Within r2SCAN, the (311) surface of LiSn4Se4S4 (space group F-43m) is found to have a surface energy of 0.26 J/m².
Within r2SCAN+U+rVV10, a CrCuO4(100) slab (space group P-1) is found to have a surface energy of 0.27 J/m².
A dilute solid solution of gadolinium in Nb15GdC16 (space group Im-3m) was studied in r2SCAN, where its heat of solution of the dopant equals -0.07 eV, its heat of solution of the dopant at saturation equals 0.95 eV, its change of volume by one atom of the dopant equals 7.9 Å³ and its binding energy of the dopant with a vacancy equals 0.27 eV.
Within HSE06, PaAlCd2O6 (space group P21/c) is found to have a calculated least direct gap of 3.94 eV.
Within HSE06+MBD-FI (on r2SCAN+rVV10's structures), Ga4In10Se21 (space group P31c) (scheme: MBD-FI, parts: layers) is found to have an exfoliation energy in HSE06+MBD-FI of 11.8 meV/Å².
HfTmTlSe4 (space group P-1) was studied in r2SCAN+rVV10, where its volume equals 29.6 Å³ per atom.
Within r2SCAN, a BiK3O3(100) slab (space group I-43m) is found to have a surface energy of 0.19 J/m².
Within r2SCAN, Ti12Zr6PtPb17O54 (space group Pm) is found to have an energy of formation of -2.57 eV per atom.
Within r2SCAN, In3Ta6C4 (space group R-3m) is found to have a net moment of 0.00 μB per atom.
a RhPd2SbTe2(011) slab (space group Pnma) was studied in r2SCAN, where its work function equals 4.79 eV.
BaBe2O3 (space group Cmcm) was studied in r2SCAN, where its energy of formation equals -2.84 eV per atom.
Within HSE06, ilmenite-type ZnGeO3 (space group R-3) is found to have a net moment of 0.00 μB per atom.